Calculated properties

We ran r²SCAN+rVV10 on C8H18Cl3O5Pr in No. 2 and found that its electron mass (at 14° from the normal to the ab plane) is 19 m_e.